Simulation summary

Q: What does r2SCAN meta-GGA give for a Te-for-O substitution (Te<sub>O</sub>) in low quartz (SiO<sub>2</sub>) (net spin 1 μB at charge +3 and 2 μB at charge +2) (remark: it has rearranged away from the named sites; a lower electronic state was found; an unsure charge correction; one charge would lose its carrier to a band; from an extrapolated curve; such barriers missed their lab check, and real ones can be far lower)?
A: The Marcus activation energy for hole capture by the defect in charge state +2 is 0.61 eV.

Task: estimate the HISS result for Nb in an interstitial position (Nb<sub>i</sub>) in Si (net spin 3 μB at charge +2 and 2 μB at charge +1) (remark: such barriers missed their lab check, and real ones can be far lower).
Answer: Marcus barrier for electron capture in charge state +2 2.25 eV, classical barrier to hole trapping by the defect in charge state +1, from configuration-coordinate curves 0.37 eV and Marcus activation energy for hole capture by the defect in charge state +1 0.35 eV

Task: estimate the DD-r2SCAN result for a Be-for-Hf substitution (Be<sub>Hf</sub>) in baddeleyite-type HfO<sub>2</sub> (net spin 0 μB at charge 0 and 1 μB at charge -1, in a metastable form at charge 0) (remark: it has rearranged away from the named sites; the same atoms are lower as another defect; a lower electronic state was found; one charge is never the lowest (negative U); from an extrapolated curve; such barriers missed their lab check, and real ones can be far lower).
Answer: Marcus barrier for electron capture in charge state 0 0.24 eV

Q: What does HSE06 hybrid DFT give for a vacant Ga site (Va<sub>Ga</sub>) in monoclinic Ga<sub>2</sub>O<sub>3</sub> (on the Ga site with 4 O neighbours at a mean 1.84 Å, net spin 3 μB at charge +2 and 2 μB at charge +1) (remark: the same atoms are lower as another defect; the spin is unsure; the host also self-traps holes; from an extrapolated curve; such barriers missed their lab check, and real ones can be far lower)?
A: The Marcus activation energy for hole capture by the defect in charge state +1 is 0.16 eV.

Q: What does r2SCAN meta-GGA give for Hg on Ga's site in wurtzite GaN (P63mc) (net spin 2 μB at charge +1 and 1 μB at charge 0) (remark: one charge would lose its carrier to a band; the carrier changes its orbital on the way; from an extrapolated curve; such barriers missed their lab check, and real ones can be far lower)?
A: The Marcus activation energy for hole capture by the defect in charge state 0 is 0.07 eV.

Q: What does r2SCAN meta-GGA give for a Se-for-N substitution (Se<sub>N</sub>) in β-Si<sub>3</sub>N<sub>4</sub> (P6<sub>3</sub>/m) (on the N site with 3 Si neighbours at a mean 1.73 Å, net spin 1 μB at charge +2 and 0 μB at charge +1, in a metastable form at charge +1) (remark: one charge would lose its carrier to a band; from an extrapolated curve; such barriers missed their lab check, and real ones can be far lower)?
A: The Marcus activation energy for hole capture by the defect in charge state +1 is 0.24 eV.

Q: What does HSE06 hybrid DFT give for a W-for-Si substitution (W<sub>Si</sub>) in 4H-SiC (on the quasi-cubic site of Si, net spin 0 μB at charge +2 and 1 μB at charge +1) (remark: such barriers missed their lab check, and real ones can be far lower)?
A: The Marcus barrier for electron capture in charge state +2 is 2.36 eV, the classical barrier to hole trapping by the defect in charge state +1, from configuration-coordinate curves is 0.36 eV and the Marcus activation energy for hole capture by the defect in charge state +1 is 0.37 eV.

Task: estimate the DD-r2SCAN result for a pair made of H in an interstitial position and a vacant O site (H<sub>i</sub>–Va<sub>O</sub>) in bixbyite In<sub>2</sub>O<sub>3</sub> (net spin 0 μB at charge +3 and 1 μB at charge +2) (remark: one charge is never the lowest (negative U); the pair isn't bound at some charges; the host also self-traps holes; from an extrapolated curve; such barriers missed their lab check, and real ones can be far lower).
Answer: Marcus activation energy for hole capture by the defect in charge state +2 1.91 eV

Q: What does DD-r2SCAN give for a Br-for-O substitution (Br<sub>O</sub>) in α-Al<sub>2</sub>O<sub>3</sub> (R-3c) (net spin 1 μB at charge +2 and 0 μB at charge +1, in a metastable form at charge +2) (remark: one charge is never the lowest (negative U); the carrier changes its orbital on the way; one vibration describes it poorly; such barriers missed their lab check, and real ones can be far lower)?
A: The Marcus activation energy for hole capture by the defect in charge state +1 is 0.05 eV.